DFT results

When LaAl3 (Pm-3m) is calculated with WC (remark: doubtful), the DOS within ~0.2 eV of E_F is 0.490 states/eV per atom and the Fermi-surface average of v_F is 5.630 10⁵ m/s. When In4AlN2Sb3 (R3m) is calculated with hybrid DFT (HSE06) (remark: doubtful), the DOS within ~0.2 eV of E_F is 0.144 states/eV per atom. When ordered Si0.5Sn0.5 (#156) (+1.2% biaxial strain in the (10-10) plane) is calculated with HISS, the DOS within ~0.2 eV of E_F is 0.087 states/eV per atom. When Bi3GaHf2 (#115) (-1.5% biaxial strain in the (001) plane) is calculated with DFT (r2SCAN), the DOS within ~0.2 eV of E_F is 0.396 states/eV per atom, the E(ε) − E(0) is 6.380 meV atom⁻¹ and the average in-plane stress (tensile positive) is -2.826 GPa. We ran mBEEF on In2AuAg (#38) (on the lattice of AgZnIn2) and found that its DOS within ~0.2 eV of E_F is 0.330 states/eV per atom. When TiPd4 (I4/m) is calculated with DFT (r2SCAN), the DOS within ~0.2 eV of E_F is 0.940 states/eV per atom. When Cu2CaAs2 (#164) is calculated with WC, the DOS within ~0.2 eV of E_F is 0.582 states/eV per atom. When AuCo2Fe2Ti (#44) (+1% biaxial strain in the (001) plane) is calculated with MVS (remark: doubtful), the DOS within ~0.2 eV of E_F is 0.623 states/eV per atom, the spin polarization near the Fermi level is -33.23 % and the maximum spin magnetic moment on a single atom is 2.811 Bohr magnetons. We ran DFT-PBEsol on WC-type niobium nitride (#187) (-3% uniaxial strain along [11-20], other dimensions held) and found that its DOS within ~0.2 eV of E_F is 0.110 states/eV per atom, its E(ε) − E(0) is 19.59 meV atom⁻¹ and its uniaxial stress (tension positive) is -20.18 GPa. When Pt4Sc2Mg2B (#139) is calculated with DFT (r2SCAN), the DOS within ~0.2 eV of E_F is 0.419 states/eV per atom. We ran AM05 on rocksalt zirconium nitride (+6.75% shear strain between [001] and [110]) and found that its DOS within ~0.2 eV of E_F is 0.306 states/eV per atom, its Fermi-surface average of v_F is 10.44 10⁵ m/s and its σ_shear is 8.176 GPa. When SrPdMg (P-6m2) is calculated with DFT (r2SCAN), the DOS within ~0.2 eV of E_F is 0.416 states/eV per atom, the Fermi-surface average of v_F is 6.806 10⁵ m/s, the direction-averaged ω_p is 4.784 eV, the intraband plasma frequency ω_p (E ∥ ab) is 5.172 eV, the free-carrier plasma energy in the c direction is 3.893 eV and the direction-averaged ρλ is 17.05 10⁻¹⁶ Ω m². We ran DFT (LDA) on PdZr3 (#223) and found that its DOS within ~0.2 eV of E_F is 1.265 states/eV per atom. We ran hybrid DFT (HSE06) on GaZr3 (#59) and found that its DOS within ~0.2 eV of E_F is 0.580 states/eV per atom. When CuIn (#194) is calculated with r2SCAN-L, the DOS within ~0.2 eV of E_F is 0.447 states/eV per atom and the Fermi-surface average of v_F is 10.24 10⁵ m/s. We ran SCAN on PtCaGeH (#129) and found that its DOS within ~0.2 eV of E_F is 0.407 states/eV per atom.